Computed values

| Formula | System | Functional | Result |
|---|---|---|---|
| gaseous Ir(acac)2⁻ | singlet, anion of: bis(acetylacetonato)iridium | ωB97X-D3(BJ) | distance from the iridium centre to a ligand oxygen atom 2.019 Å; θ<sub>min</sub>(O–Ir–O) 85 degrees; largest oxygen–iridium–oxygen bond angle 180 degrees |
| gaseous Ir(O)H2⁻ | singlet, anion of: dihydridooxoiridium | ωB97X-D3(BJ) | d(Ir–O) 1.732 Å; distance from the iridium centre to a ligand hydrogen atom 1.591 Å; hydrogen–iridium–hydrogen angle 85 degrees; H–Ir–O angle 123 degrees |
| reactant complex of the gas-phase ligand exchange Ir(acac)(CO)2 + BCl3 → IrCl(CO)2 + BCl2OC(CH3)(CHC(CH3)(O)) | singlet; acac: acetylacetonate | ωB97X-D3(BJ) | Ir–O separation for the bond that undergoes scission in the reaction 2.09 Å; Mayer bond order (MBO) of the Ir–O bond cleaved during the reaction 0.59; B–Cl separation for the bond that undergoes scission in the reaction 1.84 Å; Mayer bond order (MBO) of the B–Cl bond cleaved during the reaction 1.11; Ir–Cl separation for the bond created by the reaction 3.11 Å; MBO(Ir–Cl) for the bond formed during the reaction 0.12 |
| gaseous IrOCl4⁻ | triplet, anion of: tetrachlorooxoiridium | ωB97X-D3(BJ) | d(Ir–O) 1.720 Å; distance from the iridium centre to a ligand chlorine atom 2.310 Å; θ<sub>min</sub>(Cl–Ir–Cl) 88 degrees; largest chlorine–iridium–chlorine bond angle 162 degrees; Cl–Ir–O angle 99 degrees |
| gaseous Ir(hfac)(C2H4)2 | hfac: hexafluoroacetylacetonato | PBE0-D3(BJ) | d(Ir-O), centre to ligand 2.048 Å; d(Ir-C), centre to ligand 2.094 Å; intrinsic atomic orbital charge on the central Ir 0.75 e; Bader partial charge on the Ir centre 0.78 e |
| gaseous Ir(hfac)(CO)2⁺ | doublet, cation of: dicarbonyl(hexafluoroacetylacetonato)iridium | ωB97X-D3(BJ) | distance from the iridium centre to a ligand oxygen atom 2.008 Å; distance from the iridium centre to a ligand carbon atom 1.936 Å; carbon–iridium–carbon angle 93 degrees; smallest angle between Ir–C and Ir–O bonds at the same Ir atom 89 degrees; largest C–Ir–O bond angle 178 degrees; oxygen–iridium–oxygen angle 90 degrees |
| reactant complex of the gas-phase protolysis Ir(acac)(CO)2 + HCOOH → Ir(HCOO)(CO)2 + Hacac | singlet; Hacac: acetylacetone (enol), acac: acetylacetonate | ωB97X-D3(BJ) | Ir–O separation for the bond that undergoes scission in the reaction 2.04 Å; Mayer bond order (MBO) of the Ir–O bond cleaved during the reaction 0.87; H–O separation for the bond that undergoes scission in the reaction 0.99 Å; Mayer bond order (MBO) of the H–O bond cleaved during the reaction 0.91; Ir–O separation for the bond created by the reaction 3.89 Å; MBO(Ir–O) for the bond formed during the reaction 0.00 |
| gas-phase protolysis Ir(acac)(CO)2 + HI → IrI(CO)2 + Hacac | Hacac: acetylacetone (enol), acac: acetylacetonate | ωB97X-D3(BJ) | Ir–O bond distance (reacting bond, first reactant) 2.04 Å; MBO(Ir–O) for the reacting bond in the first reactant 0.94; Ir partial charge in the first reactant (Hirshfeld scheme) 0.09 e; length of the reacting H–I bond in the second reactant 1.61 Å; MBO(H–I) for the reacting bond in the second reactant 0.99 |